rev-vdW-DF2 gives the reaction Ru(chd)(CO)* → Ru(CO)* + chd* on Ru(10-11) (chd: 1,3-cyclohexadiene) (remark: this method missed its lab check; close to its periodic image, so may depend on the cell's size; the barrier may be too low, as DFT didn't follow the whole path; DFT didn't follow the whole path) an activation barrier from the adsorbed reactant of 1.35 eV. optB88-vdW//rev-vdW-DF2 predicts that the reaction CH3CHCH3* → CH3CCH3* + H* on Si-terminated C49-TiSi2(021) (axes a < c < b) (remark: the same calculation in rev-vdW-DF2 missed its lab check; the saddle has no imaginary mode on a rigid slab) has an activation barrier from the adsorbed reactant of 1.07 eV. rev-vdW-DF2 gives CN* decomposition to C* and N* over oxygen-covered Mo(110) (10.7 O adatoms per nm²) (cell cross-section 1.12 nm^2) (remark: this method missed its lab check on clean surfaces' barriers; the layer has a lower arrangement that the search missed; the barrier may be far too high, as the path may not begin at the reactant's lowest pose; the surface itself rearranges; the layer rearranges into a higher form than its reference, and a lower one may exist) an activation barrier from the adsorbed reactant of 1.39 eV and an energy of the transition state less that on the clean surface, both relative to the gas of 0.74 eV. RPBE//rev-vdW-DF2 gives the reaction CH2OH* → CHOH* + H* on N-terminated ε-TaN(10-11) an activation barrier from the adsorbed reactant of 0.84 eV. RPBE//rev-vdW-DF2 gives the reaction CoH(PF2)(PF3)2* → CoH(PF3)2* + PF2* on Al/Co-terminated CoAl(110) (remark: the program warned about an electronic state) an activation barrier from the adsorbed reactant of 0.54 eV. r2SCAN+rVV10//rev-vdW-DF2 gives cleavage of hydrogen from surface-bound CH2CH, with CH2C and H both staying adsorbed, on Mo3Si(110) terminated by silicon (remark: the same calculation in rev-vdW-DF2 missed its lab check) an activation barrier from the adsorbed reactant of 0.74 eV. r2SCAN+rVV10//rev-vdW-DF2 gives Rh(CH3NC(CH3)NCH2)(CO)2* → Rh(CO)2* + CH3NC(CH3)NCH2* on the Al/Rh-terminated RhAl(110) surface (remark: the same calculation in rev-vdW-DF2 missed its lab check) an activation barrier from the adsorbed reactant of 0.22 eV. optB88-vdW//rev-vdW-DF2 gives cleavage of boron from surface-bound BBB, with B2 and B both staying adsorbed, on NbSi2(10-12) terminated by silicon (remark: the same calculation in rev-vdW-DF2 missed its lab check; the surface itself rearranges; the saddle has no imaginary mode on a rigid slab) an activation barrier from the adsorbed reactant of 0.33 eV. optB88-vdW//rev-vdW-DF2 predicts that the surface reaction AlF2_ads → AlF_ads + F_ads on NiAl(110), Al/Ni termination (remark: the same calculation in rev-vdW-DF2 missed its lab check) has an activation barrier from the adsorbed reactant of 0.80 eV. RPBE//rev-vdW-DF2 gives cleavage of chlorine from surface-bound MoOCl4, with MoOCl3 and Cl both staying adsorbed, on Mo5Si3(110) terminated by silicon (remark: it probably has a faster way to split) an activation barrier from the adsorbed reactant of 0.06 eV and an energy of the transition state relative to the gas-phase reactant of -1.46 eV. rev-vdW-DF2 gives Al(CH3CH(CH2)CH3)(Cp)_ads → Al(Cp)_ads + CH3CH(CH2)CH3_ads on Al3Sc(111) (Al/Sc termination, Cp = cyclopentadienyl) (remark: this method missed its lab check) an activation barrier from the adsorbed reactant of 0.67 eV. rev-vdW-DF2 predicts that splitting of cyclo[CH(SiH2)CHCHCHCH]* into cyclopentadienyl* and SiH2* on CsCl-type RuSi(110) with mixed Ru/Si termination (remark: this method missed its lab check) has an activation barrier from the adsorbed reactant of 0.85 eV. optB88-vdW//rev-vdW-DF2 gives the dissociation of adsorbed BCl into adsorbed B and Cl on Ir(111) (remark: the same calculation in rev-vdW-DF2 missed its lab check) an activation barrier from the adsorbed reactant of 1.30 eV. rev-vdW-DF2 predicts that the elementary step CH2N* → CH2* + N* on Si-terminated MoSi2(10-11) (hexagonal phase) (remark: this method missed its lab check) has an activation barrier from the adsorbed reactant of 0.98 eV. rev-vdW-DF2 gives the decomposition of adsorbed TiBr4 to adsorbed TiBr3 and adsorbed Br on silicon-terminated TiSi(210) (indexed with b < c < a) (remark: this method missed its lab check) an activation barrier from the adsorbed reactant of 0.13 eV and an energy of the transition state relative to the gas-phase reactant of -2.39 eV. r2SCAN+rVV10//rev-vdW-DF2 gives the reaction Ti(CH3CH(CH3)O)3(NH3)* → Ti(CH3CH(CH3)OH)(CH3CH(CH3)O)2(NH2)* on N/Ti-terminated TiN(100) (remark: the same calculation in rev-vdW-DF2 missed its lab check) an activation barrier from the adsorbed reactant of 0.89 eV. optB88-vdW//rev-vdW-DF2 gives the reaction CH3C(C)CH2* → CH3C(C)CH* + H* on Ni(111) (remark: the same calculation in rev-vdW-DF2 missed its lab check) an activation barrier from the adsorbed reactant of 0.56 eV. RPBE//rev-vdW-DF2 gives the reaction CH2C* → CHC* + H* on Al/Ir-terminated IrAl(110) an activation barrier from the adsorbed reactant of 1.13 eV. RPBE//rev-vdW-DF2 gives MoO2(NH2)* dissociation to MoO(NH2)* and O* on the Mo/N termination of β-Mo2N(001) an activation barrier from the adsorbed reactant of 1.04 eV. optB88-vdW//rev-vdW-DF2 gives cleavage of fluorine from surface-bound SiFN(CH3)2, with SiN(CH3)2 and F both staying adsorbed, on CoSi2(111) terminated by silicon (remark: the same calculation in rev-vdW-DF2 missed its lab check) an activation barrier from the adsorbed reactant of 0.84 eV. r2SCAN+rVV10//rev-vdW-DF2 gives the reaction CH2CH* → CH2C* + H* on Sc/Si-terminated ScSi(010) (axes c < a < b) (remark: the same calculation in rev-vdW-DF2 missed its lab check) an activation barrier from the adsorbed reactant of 0.95 eV. rev-vdW-DF2 gives the reaction Zn(C2H5)2* → Zn(C2H5)* + C2H5* on Rh(111) precovered with 6.0 Cl per nm² (1.01 nm² cell) (remark: this method missed its lab check on clean surfaces' barriers) an activation barrier from the adsorbed reactant of 0.06 eV. rev-vdW-DF2 gives cleavage of bromine from surface-bound Al(CH3)2Br, with Al(CH3)2 and Br both staying adsorbed, on Al3Ti(110) terminated by aluminum (remark: this method missed its lab check; an adsorbate has partly split; only an estimate, as no saddle converged; the top lies below the separated reactants or products) an activation barrier from the adsorbed reactant of -0.08 eV. r2SCAN+rVV10//rev-vdW-DF2 predicts that PH* → H* + P* on the Si-terminated PtSi(011) surface (b < a < c setting) (remark: the same calculation in rev-vdW-DF2 missed its lab check) has an activation barrier from the adsorbed reactant of 0.61 eV. RPBE//rev-vdW-DF2 gives the reaction Si(CH3)3(N(C(CH3)(NCH(CH3)2))(CH(CH3)2))* → iPr-amd* + Si(CH3)3* on Cu(111) (iPr-amd: N,N'-diisopropylacetamidinate) (remark: the surface itself rearranges; the reactant is unbound in this method, so this means little) an activation barrier from the adsorbed reactant of 2.60 eV. r2SCAN+rVV10//rev-vdW-DF2 predicts that the decomposition of adsorbed CH3CH2CH2 to adsorbed CH3CH2CH and adsorbed H on silicon-terminated HfSi(210) (indexed with b < c < a) (remark: the same calculation in rev-vdW-DF2 missed its lab check) has an activation barrier from the adsorbed reactant of 0.66 eV. r2SCAN+rVV10//rev-vdW-DF2 gives cleavage of chlorine from surface-bound RuCl3, with RuCl2 and Cl both staying adsorbed, on RuAl(100) terminated by aluminum (remark: the same calculation in rev-vdW-DF2 missed its lab check; a bond is so stretched that an adsorbate may be little more than its pieces) an activation barrier from the adsorbed reactant of 0.05 eV. rev-vdW-DF2 gives the reaction SiI2OCH(CH2N(CH3)2)(CH3)* → SiIOCH(CH2N(CH3)2)(CH3)* + I* on Ni-terminated δ-Ni2Si(100) (axes b < a < c) (remark: this method missed its lab check) an activation barrier from the adsorbed reactant of 0.14 eV. RPBE//rev-vdW-DF2 gives the surface reaction SiFI2_ads → SiFI_ads + I_ads on NiSi(111), Ni/Si termination an activation barrier from the adsorbed reactant of 0.13 eV. r2SCAN+rVV10//rev-vdW-DF2 predicts that Al(C2H5)Cl2* → AlCl2* + C2H5* on Al-terminated Al3Ta(110) (remark: the same calculation in rev-vdW-DF2 missed its lab check; the saddle is mainly another motion than the bond's breaking) has an activation barrier from the adsorbed reactant of 0.72 eV and an energy of the transition state relative to the gas-phase reactant of -1.48 eV. rev-vdW-DF2 gives the reaction AlH(CH3)Cl* → Al(CH3)Cl* + H* on Al-terminated θ-CuAl2(001) (remark: this method missed its lab check) an activation barrier from the adsorbed reactant of 0.52 eV and an energy of the transition state relative to the gas-phase reactant of -1.23 eV. RPBE//rev-vdW-DF2 gives CHNH2(ads) → NH2(ads) + CH(ads) on γ-TiAl(110) with Al termination an activation barrier from the adsorbed reactant of 0.47 eV.